VN (vanadium nitride) [No. 187], substitutional ruthenium on the vanadium site
functional: PBEsol on r2SCAN geometries
remark: not checked against measurements
Ru impurity formation energy, referenced to bulk Ru and bulk V: 3.45 eV

ScSi [Cmcm], off-center Cl on Si's site
functional: PBEsol
remark: not checked against measurements
formation energy above that of the most favorable Cl site, at the Sc-rich extreme where the formation energy of a native defect falls to zero: 0.00 eV
formation energy above that of the most favorable Cl site, at the Si-rich extreme where the formation energy of a native defect falls to zero: 0.67 eV
formation energy above that of the most favorable Cl site, for chemical potentials at the middle of their allowed range: 0.00 eV